At the r²SCAN+rVV10 level, Cd2MnCl6 [P-31m] shows a mean electron effective mass of 0.49 electron masses.
At the r²SCAN+D3(BJ) level, magnesium gallium selenide (MgGa2Se4) [P-42m] shows a mean electron effective mass of 0.18 electron masses.
At the r2SCAN level, CdCoNiPb [F-43m] shows a density of 11.12 g/cm³, a mean distance to the nearest neighbour of 2.768 Å, a lattice constant a of 6.392 Å and a mean distance from the Co site to its 8 nearest neighbours of 2.768 Å.
According to r2SCAN, PbGe3 [I-42d] has a lowest optical phonon at the zone centre (negative if imaginary) of 45.47 cm⁻¹.
According to r2SCAN, YPb2SbO6 [C2/m] (+4.5% shear strain between [001] and [010]) (remark: without LO-TO splitting) has a highest zone-center phonon frequency of 743 cm⁻¹.
According to PBEsol, In2AlGaAs2Sb2 [Pm] (remark: without LO-TO splitting) has a highest zone-center phonon frequency of 324 cm⁻¹.
According to MACE-MPA-0 (machine-learned potential), NbCo2Ni [P4/mmm] has a volume of 12.3 Å³ per atom.
According to AM05, Nb6IrAl [Pm-3] (at the lattice parameters of W6IrAl) has a density of states within about 0.2 eV of the Fermi level of 0.871 states/eV per atom.
According to PET-OMat-S (machine-learned potential), MoNiCu2 [P4mm] has a shear modulus (Hill average) of 70.98 GPa, a Young's modulus (Hill average) of 187.8 GPa, an elastic constant C11 of 311.3 GPa, an elastic constant C12 of 88.90 GPa, an elastic constant C13 of 144.8 GPa and an elastic constant C33 of 216.0 GPa.
At the OFR2 level, MgZr2Ti [P4/mmm] shows a density of states within about 0.2 eV of the Fermi level of 0.922 states/eV per atom.
According to PBEsol, Ta4Ti2C3 [P3m1] (remark: without LO-TO splitting) has a highest zone-center phonon frequency of 672 cm⁻¹.
According to HSE06+D3, ScBrCl2 [P1] has a volume of 28.8 Å³ per atom.